First-principles data

formula	symmetry	system	functional	remark	result	experiment
Li3Lu3Se5S	Cm	-	DFT (PBEsol)	doubtful	CBM effective mass 0.38 m_e	-
rhombohedral Au1 Co1 Sn6	R-3, rhombohedral	-	DFT (PBEsol)	-	minimum optical phonon frequency ω_min at the Γ point (imaginary modes negative) 30.89 cm-1	-
rhombohedral Be1 Hg3 S3 Te1	R3m, rhombohedral	-	DFT (PBEsol)	-	polycrystalline P-wave velocity 3.406 km/s; S-wave velocity of the polycrystalline material 1.672 km/s; Θ_D (elastic) 193.7 K	-
rhombohedral Mg2 Se4 Te1 Zn3	R3m, rhombohedral	-	hybrid DFT (HSE06)	-	formation energy per atom -1.0 eV per atom	-
monoclinic Te3 Ti1 Zr1	P2_1/m, monoclinic	(010)-oriented surface, 5.7 Å thick	DFT-LDA	-	calculated bandgap energy 0.0 eV	-
L21 MnCu2Al	-	-	DFT (r2SCAN)	-	magnetic moment per atom 0.9 μB/atom	saturation moment per atom 1 μB (Heusler)
triclinic Br1 Cl5 Li1 Rb1 Sn1	P1, triclinic	-	hybrid DFT (HSE06)	-	mixing energy relative to RbLiSnCl6 and RbLiSnBr6 in the P312 structure -0.011 meV/atom	-
monoclinic Bi4 S1 Se4 Te1	Cm, monoclinic	-	r2SCAN+D3(BJ)	-	CBM effective mass 0.18 m_e	-
tetragonal Ag1 Au1 Hf1 Zr1	P4mm, tetragonal	-	DFT (r2SCAN)	-	atomic volume 20 Å³ per atom	-
orthorhombic Sb1 Sc2 Se1	Pmmn, orthorhombic	-	PET-MAD-S 1.6 (machine-learned potential)	-	formation energy per atom -1.5 eV per atom	-
HfNb2Mo	P4/mmm	-	DFT (PBEsol)	-	single-crystal elastic constant C13 122.2 GPa; single-crystal elastic constant C33 233.2 GPa; single-crystal elastic constant C44 39.85 GPa; ν_VRH 0.361; polycrystalline P-wave velocity 4.719 km/s; S-wave velocity of the polycrystalline material 2.203 km/s	-
rhombohedral C3 Hf2 Ta2	R3m, rhombohedral	(11-20)-oriented surface, 8.0 Å thick	hybrid DFT (HSE06)	-	calculated bandgap energy 0.0 eV	-
wurtz-stannite Cu2HgSiSe4	-	iron on the mercury site, 1 in every 4 substituted	N12	-	calculated maximum gap around the Fermi energy 0.244 eV; calculated HOMO-LUMO gap 0.244 eV	-
orthorhombic In1 Ni2 Sb1 Ti1 Zr1	Fdd2, orthorhombic	-	hybrid DFT (HSE06)	-	ρ 7.604 g/cm^3; ⟨d_NN⟩ 2.556 Å; lattice parameter a 8.465 Å; b 8.485 Å; c-axis length 11.99 Å; average distance between Ti and its 4 nearest neighbours 2.567 Å	-
orthorhombic Ga3 Sr2	Cmcm, orthorhombic	neutral hydrogen interstitial defect, 50-atom supercell	v2-sregTM	-	electronic density of states near the Fermi level (within about 0.4 eV) 0.585 states/eV per atom	-
Nb7Ru	I4/mmm	neutral Nb vacancy (site 1 of 3), 32-atom cell	DFT (r2SCAN)	-	electronic density of states near the Fermi level (within about 0.4 eV) 0.898 states/eV per atom	-
orthorhombic P2 Sc3	Pnma, orthorhombic	(010)-oriented surface, 3.7 Å thick	DFT (PBEsol)	-	electronic density of states near the Fermi level (within about 0.2 eV) 1.726 states/eV per atom	-
orthorhombic Cu1 O4 Ru1	Pnc2, orthorhombic	titanium on the ruthenium site, 1 in every 4 substituted	r2SCAN+rVV10	doubtful: it includes the strain energy of another functional's geometry	substitutional energy -5.9 eV	-
Cu3Au-type TiPt3	-	molybdenum on the titanium site, 1 in every 8 substituted	r2SCAN-L	doubtful: it includes the strain energy of another functional's geometry	substitutional energy 3.0 eV	-
tetragonal Co1 Mn1 S2	P-4m2, tetragonal	2D sheet, 2L	TM	-	electronic density of states near the Fermi level (within about 0.2 eV) 0.654 states/eV per atom	-
tetragonal Al1 Ca3 Mg2	P4/mmm, tetragonal	(110)-oriented surface, 10.8 Å thick	DFT (r2SCAN)	-	⟨d_NN⟩ 3.261 Å; height difference between the highest and lowest nuclei in the film 8.833 Å; minimum nearest-neighbour distance 3.200 Å	-
FeCoNi2	P-3m1	-	DFT (PBEsol)	-	atomic volume 11 Å³ per atom	-
tetragonal C1 Ti2	I4_1/amd, tetragonal	gallium on the titanium site, 1 in every 16 substituted	WC	-	electronic density of states near the Fermi level (within about 0.4 eV) 0.569 states/eV per atom	-
Y5PdIn4	P4/mmm	-	PET-OMAD-S (machine-learned potential)	without LO-TO splitting	highest phonon wavenumber at q = 0 (without LO–TO splitting) 162 cm-1	-
full-Heusler Co2FeSi	-	iridium on the cobalt site, 1 in every 16 substituted	hybrid DFT (HSE06)	-	electronic density of states near the Fermi level (within about 0.4 eV) 0.115 states/eV per atom; spin polarization ratio near the Fermi energy 99.85 %; total magnetic moment per cell 48 μB; largest local spin magnetic moment μ_spin 3.351 μB	-
hexagonal Ca5 Ir3 O12	P-62m, hexagonal	chlorine on the oxygen site (4-fold site), 1 in every 24 substituted	SevenNet-l3i5 (machine-learned potential)	-	substitutional energy 1.6 eV	-
Heusler MnCo2Sn	-	rhodium on the cobalt site, 1 in every 16 substituted	DFT-LDA	doubtful: it includes the strain energy of another functional's geometry	substitutional energy -0.3 eV	-
orthorhombic C2 K1 Rb1	Pnma, orthorhombic	-	r2SCAN+D3(BJ)-ATM	-	atomic volume 25 Å³ per atom	-
AgInSe2	Pna21	(100) surface, 7.3 Å film	DFT (r2SCAN)	-	surface energy γ 0.3 J/m2	-
1T-TiS2	P-3m1	Sb substituting for Ti, 1 in 9	hybrid DFT (HSE06)	-	calculated HOMO-LUMO gap 0.000 eV	-
V2ZnN	R-3m	(11-20) surface, 8.6 Å film	DFT (r2SCAN)	-	⟨d_NN⟩ 2.100 Å; height difference between the highest and lowest nuclei in the film 7.517 Å; minimum nearest-neighbour distance 1.858 Å	-
tetragonal Al1 Co3 Ge4 Y2	P-4m2, tetragonal	neutral antisite germanium on the cobalt sublattice (5-fold site), 30-atom cell, chemical potentials of the pure elements	DFT (PBEsol)	-	E_f 0.7 eV	-